Compound & Space group & experiment & Method & Result \\
\hline
Y3CuGa12 & P4/mmm & - & r²SCAN & plasma frequency 5.28 eV; rms Fermi velocity 8.05 ×10⁵ m/s; resistivity times mean free path 15.3 ×10⁻¹⁶ Ω m²; lowest plasma frequency 3.78 eV; highest plasma frequency 5.88 eV; resistivity times mean free path along best axis 12.8 ×10⁻¹⁶ Ω m² \\
sodium lead neptunium bromide NaPb2NpBr8 & P2/m, No. 10 & - & r2SCAN+rVV10 shifted to the HSE06 gap & onset of direct absorption at 1 per μm 3.61 eV; theoretical onset above band gap 0.33 eV; onset of direct absorption at 10 per μm 4.43 eV; direct absorption at 589 nm 0.00 per μm; efficiency of an ideal solar cell 0.5 μm thick by direct absorption 1.0 % \\
CaNi2Fe(PO4)3 & Imma & - & r2SCAN+U & elastic constant (C11) 233 GPa; elastic constant (C12) 72.3 GPa; elastic constant (C13) 76.9 GPa; elastic constant (C22) 233 GPa; elastic constant (C23) 63.7 GPa; elastic constant (C33) 206 GPa \\
manganese tantalum sulfide MnTa2S6 & C2/m, No. 12 & - & r2SCAN+rVV10 & mean Bader basin volume (Mn) 12.3 Å³; mean Bader basin volume (Ta) 11.9 Å³; mean Bader basin volume (S) 23.3 Å³ \\
Ba-Pt-Sn compound Ba4PtSn & C2/c, No. 15 & - & r²SCAN & states at Fermi level with spin-orbit coupling 0.61 per eV per atom \\
C18H14N2O4 & P-1, No. 2 & - & r2SCAN+rVV10 & electrons per atom (filled shells, C 2p) 2.7; band centre from the valence band top (filled shells, C 2p) -4.46 eV; electrons per atom (filled shells, H 1s) 0.7; band centre from the valence band top (filled shells, H 1s) -5.54 eV; electrons per atom (filled shells, O 2p) 4.7; band centre from the valence band top (filled shells, O 2p) -2.95 eV \\
lithium strontium lanthanum oxide LiSrLaO3 & Pnma, No. 62 & - & r2SCAN shifted to the HSE06 gap & refractive index at long wavelengths 1.94; electronic permittivity 3.77; refractive index at 589 nm 1.98; birefringence at long wavelengths 0.024; birefringence at 589 nm 0.025; Abbe number 39 \\
AsBaNi2P & I4mm, No. 107 & - & r²SCAN & resistivity times mean free path along worst axis 28.1 ×10⁻¹⁶ Ω m² \\
strontium copper cobalt fluoride SrCuCoF6 & C2, No. 5 & - & r2SCAN+U & quadrupole coupling size (Cu) 125 MHz; highest NQR line (Cu) 62.6 MHz; field gradient Vzz (Co) 8.76 ×10²¹ V/m²; field gradient's asymmetry (Co) 0.81; quadrupole coupling size (Co) 89.0 MHz; highest NQR line (Co) 17.7 MHz \\
CuPdS3Sb & P212121, No. 19 & - & r²SCAN & formation energy -0.41 eV/atom \\
barium gallium niobium oxide Ba2GaNbO6 & Fm-3m, No. 225 & - & HSE & theoretical band gap 4.81 eV \\
titanium fluoride TiF4 & Pnma, No. 62 & density 2.798 g/cm³ (293.7 K) & r2SCAN+rVV10 & shear modulus 20.8 GPa; Young's modulus 51.3 GPa; Poisson ratio 0.24; density 3.07 g/cm³; hydrostatic bulk modulus 21.8 GPa; universal anisotropy index 6.3 \\
C14H10N8S2 & P-1, No. 2 & - & r2SCAN+rVV10 & distance to the next valence band 0.06 eV \\
C10H9ClO2 & P-1, No. 2 & - & r2SCAN+rVV10 & gap slope with pressure -112 meV/GPa; theoretical gap slope with log volume 1.39 eV; theoretical least direct gap slope with log volume 1.04 eV; hydrostatic bulk modulus 12.4 GPa \\
K2CuMnS4 & Fddd & - & r²SCAN & site moments (Cu) -0.07 μB; site moments (Mn) 2.06 μB; site moments (S) -0.04 μB \\
Ta2Mo & P4/mmm & - & r²SCAN & interband ε2 (0.5 eV) 72; interband ε2 (0.75 eV) 57; interband ε2 (1 eV) 35; interband ε2 (1.25 eV) 21; interband ε2 (1.5 eV) 19; interband ε2 (2 eV) 18 \\